compound, space group, system, functional, result
Ga2Ni2Si, P-3m1, -, r²SCAN, calculated band gap Eg 0.00 eV
RhCsGeSeS3, R-3, -, HSE, calculated smallest direct gap 2.20 eV; calculated electronic band gap Eg with SOC included 2.08 eV
calcium thorium phosphate, Pnma, -, r²SCAN, magnetic moment 0.00 μB/atom
Zr2KN2Se2, R-3m, -, r²SCAN, shear modulus 36 GPa; modulus of elasticity 94 GPa
TaZrSi2PS, P4/nmm, -, r²SCAN, theoretical density 6.72 g/cc; ΔE vs. competing phases 29 meV/atom; cohesive energy 5.88 eV atom⁻¹; Fermi-level density of states 0.17 per eV per atom
Ti3FeMg2N6, P2_1/m, -, r²SCAN, formation energy -1.38 eV atom⁻¹
Fe6Ta6Ti, R-3m, (20-25) facet, r²SCAN, E_surf 2.83 J m-2
Ti4Al3Bi, P4/nmm, -, r2SCAN+rVV10, theoretical density 5.31 g/cc; ΔE vs. competing phases 113 meV/atom; cohesive energy 4.47 eV atom⁻¹; Fermi-level density of states 0.58 per eV per atom
AgB3O5, P2_12_12_1, -, HSE, average volume per atom 12.6 Å³/atom
SnAl23B8N32, P1, -, HSE, calculated electronic band gap Eg with SOC included 2.02 eV
Sc2Ta3C5, C2/m, (101) surface, r²SCAN, E_vac − EF 3.73 eV
Al2F7, I-4m2, -, r²SCAN, theoretical density 2.76 g/cc; cohesive energy 4.90 eV atom⁻¹